Calculated properties

amorphous oxide of Ga and Zn in the atomic ratio 1:5, O atom (bonded to 4 Zn; 2.86 Å from the defect) at an O vacancy with one H 2.6 Å away (charge -1; as H on metal; the missing O was bonded to 1 Ga and 2 Zn; the metals nearest to the vacant site are Zn at 1.4 Å, Zn at 1.5 Å, Zn at 1.8 Å, Ga at 2.5 Å and Zn at 2.9 Å); LAK on r²SCAN geometries (remark: such values missed their lab check; a learned potential made the glass; it may ionize in a larger cell; metals trap two of the electrons, and in HSE06 such forms are almost never as stable as charge +1); oxygen-17 quadrupolar coupling C_Q -2.38 MHz
molybdenum silicide MoSi$_2$ in I4/mmm, cleavage along a (001) plane doped with Ge at Si sites, C11b structure, 2.44 Ge per nm² or 1 per 4 primitive cells of the plane, neutral cell, cut between atomic planes 1.33 Å apart, with Si outermost on both sides; PBEsol on rescaled r²SCAN geometries (remark: not checked against measurements); change in relaxed cleavage energy per germanium atom (energy of segregation from the crystal to the cleaved surface, negative means embrittlement) -0.83 eV; relaxed (W$_{sep}$ − W$_{sep}$,pure)/W$_{sep}$,pure -6.2 %; relaxed work of separation W$_{sep}$ (both surfaces combined) 4.95 J/m²
monoclinic Ga$_2$O$_3$, Ca$_{\mathrm{Ga}}$–V$_{\mathrm{O}}$ complex, charge +3, spin 1, on the Ga site with 4 O at a mean 1.84 Å and the O site with 3 Ga at a mean 1.91 Å, about C1 symmetry, nucleus: O with 2 Ga at 1.91 to 2.07 Å and 1 Ca at 2.37 Å, with the most spin, mean of 2 alike; HSE; p contribution to the site's PAW-sphere spin magnetisation 0.676 electrons
wurtzite AlN, Ni$_{\mathrm{Al}}$ center, charge +1, spin 1, about C3v symmetry, nucleus: N with 1 Ni at 1.89 Å and 3 Al at 1.90 to 1.94 Å, 1.89 Å from the atom with the most spin, mean of 3 alike; PBEsol on HSE06 geometries (remark: may be spin-contaminated); ¹⁴N isotropic hyperfine coupling constant 8.55 MHz; dipolar hyperfine coupling T of ¹⁴N (A∥ = A$_{iso}$ + 2T) 4.15 MHz; ¹⁴N nuclear quadrupole coupling constant 1.77 MHz; integrated spin magnetization in the atom's Voronoi volume 0.231 electrons
clean m-HfO$_2$(001), Si atom (in C3H9Si; bonded to 3 C, and to O of the surface) of reacted SiHMe3 (split into C3H9Si (on Hf and O) and H (on Hf)), coverage 0.95 per nm²; HSE06 ΔSCF on r²SCAN+rVV10 geometries (remark: its lab check passed, but had no case like this; the surface is metastable, as it has a lower form; other products may be lower); BE(Si 2p3/2) relative to E$_{vac}$ of the surface prior to adsorption (single-line experimental calibration) 106.60 eV
short-circuited Ru(0001)/HfO$_2$(111)/Ru(0001) capacitor with a polar Pca2_1 film, 6 cation planes thick, hcp Ru strained to fit the film, abrupt single-domain model, polarization counted from cubic fluorite, polarized from bottom to top, with one O vacancy just under cation plane 2 from the bottom (by its place in the cubic fluorite), on a site that is fourfold in the bulk, one per 45 Å², neutral cell; r²SCAN+rVV10 (remark: not checked against measurements; includes a local reversal of the film's polarization); uncorrected E$_{form}$ per vacancy with μ set by O$_2$ at 0 K 6.52 eV
zinc-blende GaP in F-43m, Ba on Ga's site; r²SCAN with HSE06 band edges (remark: this method missed its lab check); highest thermodynamically stable charge state 1 e; lowest value of q among the stable charge states -1 e
diamond cubic Si, N$_{\mathrm{Si}}$–O$_{\mathrm{i}}$ complex, net spin 0 μB at charge +1 and 1 μB at charge 0; HSE (remark: one vibration describes it poorly; such barriers missed their lab check, and real ones can be far lower); classical hole capture barrier at charge 0 from the configuration coordinate diagram 0.00 eV; Marcus hole-capture barrier, q = 0 0.01 eV